We ran MACE-MPA-0 (machine-learned potential) on strontium chromium oxide (Sr₃Cr₂O₈) (R3̄m, #166) (+1.5% uniaxial strain along [0001], other dimensions held) and found that its total energy per atom referenced to zero strain is 1.609 meV per atom and its σ (uniaxial, tension positive) is 2.298 GPa.

When the Pt-Al-In compound PtAlIn (P4/nmm, #129) (+2.25% uniaxial strain along [100], other dimensions held) is calculated with SevenNet-0 (machine-learned potential), the total energy per atom referenced to zero strain is 4.370 meV per atom and the σ (uniaxial, tension positive) is 3.013 GPa.

We ran PBEsol on barium lead aluminum sulfide (BaPbAl₄S₈) (P422, #89) (-1.5% biaxial strain in the (100) plane) and found that its total energy per atom referenced to zero strain is 3.384 meV per atom and its average in-plane normal stress (+ tensile, − compressive) is -1.488 GPa.

When Sc2Se2Te (Immm) (+1% biaxial strain in the (001) plane) is calculated with PET-OMat-S (machine-learned potential), the total energy per atom referenced to zero strain is 1.873 meV per atom and the average in-plane normal stress (+ tensile, − compressive) is 1.076 GPa.

We ran PET-OMAD-S (machine-learned potential) on In5N2Sb3 (Imm2) (-0.8% uniaxial strain along [010]) and found that its total energy per atom referenced to zero strain is 0.330 meV per atom and its σ (uniaxial, tension positive) is -0.549 GPa.

When Ca3WO6 (P21/c) (+1.5% biaxial strain in the (100) plane) is calculated with SevenNet-0 (machine-learned potential), the total energy per atom referenced to zero strain is 3.762 meV per atom and the average in-plane normal stress (+ tensile, − compressive) is 2.983 GPa.

When sodium oxide (Na₂O) (Fd3̄m, #227) (+1% biaxial strain in the (111) plane) is calculated with r2SCAN, the total energy per atom referenced to zero strain is 0.508 meV per atom and the average in-plane normal stress (+ tensile, − compressive) is 0.201 GPa.

When BeCd3Te4 (I-42m) (+2.25% shear strain between [100] and [001]) is calculated with PBEsol, the total energy per atom referenced to zero strain is 1.197 meV per atom and the shearing stress is 0.559 GPa.

When the V-Fe compound VFe₈ (I4/mmm, #139) (-0.75% biaxial strain in the (001) plane) is calculated with MACE-MPA-0 (machine-learned potential), the total energy per atom referenced to zero strain is 1.090 meV per atom and the average in-plane normal stress (+ tensile, − compressive) is -1.925 GPa.

We ran HSE06 on φ-In₂Ag (I4/mcm, #140) (+0.5% uniaxial strain along [110]) (remark: doubtful: the k-mesh, or the interpolation on it, may be too coarse) and found that its total energy per atom referenced to zero strain is 0.046 meV per atom and its σ (uniaxial, tension positive) is -0.019 GPa.

We ran r2SCAN on indium gallium aluminum arsenide (In₂Ga₃AlAs₆) (C222, #21) (+3% biaxial strain in the (001) plane) and found that its total energy per atom referenced to zero strain is 13.33 meV per atom and its average in-plane normal stress (+ tensile, − compressive) is 2.823 GPa.

We ran AM05 on YBO₂Se (Cmc2₁, #36) (+1.2% uniaxial strain along [010]) and found that its total energy per atom referenced to zero strain is 0.543 meV per atom and its σ (uniaxial, tension positive) is 0.743 GPa.

When Zn₃STe₂ (C222, #21) (-2.25% biaxial strain in the (001) plane, other dimensions held) is calculated with MACE-MPA-0 (machine-learned potential), the total energy per atom referenced to zero strain is 8.923 meV per atom and the average in-plane normal stress (+ tensile, − compressive) is -2.819 GPa.

We ran GFN1-xTB (tight binding) on Bi₂PbTe₂Se₂ (P2/m, #10) (+3% uniaxial strain along [100], other dimensions held) and found that its total energy per atom referenced to zero strain is 5.328 meV per atom and its σ (uniaxial, tension positive) is 1.820 GPa.

We ran MACE-MPA-0 (machine-learned potential) on nickel tin antimonide (Ni₄SnSb) (P4mm, #99) (+4.5% shear strain between [001] and [110]) and found that its total energy per atom referenced to zero strain is 1.237 meV per atom and its shearing stress is 0.587 GPa.

When TaNb2VN4 (Pmm2) (+2% biaxial strain in the (001) plane) is calculated with r2SCAN+rVV10, the total energy per atom referenced to zero strain is 18.79 meV per atom and the average in-plane normal stress (+ tensile, − compressive) is 14.41 GPa.

When Ag2HgSnSe4 (Pmn21) (+1% uniaxial strain along [001]) is calculated with r2SCAN, the total energy per atom referenced to zero strain is 0.475 meV per atom and the σ (uniaxial, tension positive) is 0.551 GPa.

We ran PET-OMAD-S (machine-learned potential) on MgGeO3 (Pbca) (-2.25% biaxial strain in the (001) plane, other dimensions held) and found that its total energy per atom referenced to zero strain is 10.31 meV per atom and its average in-plane normal stress (+ tensile, − compressive) is -6.821 GPa.

We ran r2SCAN on Ca2SnO4 (Pbam) (+3% biaxial strain in the (010) plane) and found that its total energy per atom referenced to zero strain is 15.33 meV per atom and its average in-plane normal stress (+ tensile, − compressive) is 6.161 GPa.

We ran PET-OMat-S (machine-learned potential) on O3-CoNaO₂ (-0.5% uniaxial strain along [1-100]) and found that its total energy per atom referenced to zero strain is 0.200 meV per atom and its σ (uniaxial, tension positive) is -1.342 GPa.

When P (R-3m) (+1.2% uniaxial strain along [0001]) is calculated with vdW-DF2, the total energy per atom referenced to zero strain is 0.184 meV per atom and the σ (uniaxial, tension positive) is 0.196 GPa.

When CuAu5In2 (Pmm2) (-1% biaxial strain in the (010) plane) is calculated with r2SCAN, the total energy per atom referenced to zero strain is 0.873 meV per atom and the average in-plane normal stress (+ tensile, − compressive) is -0.691 GPa.

When molybdenum silver chloride (MoAgCl₆) (R3̄, #148) (+2% uniaxial strain along [1-100]) is calculated with PET-OMat-S (machine-learned potential), the total energy per atom referenced to zero strain is 0.350 meV per atom and the σ (uniaxial, tension positive) is 0.211 GPa.

We ran SevenNet-0 (machine-learned potential) on Ba2RhPdSn4 (Amm2) (-1.5% biaxial strain in the (100) plane) (remark: doubtful: it relaxed to a cell whose proportions differ from the given one's by over 8%) and found that its total energy per atom referenced to zero strain is 1.499 meV per atom and its average in-plane normal stress (+ tensile, − compressive) is -0.589 GPa.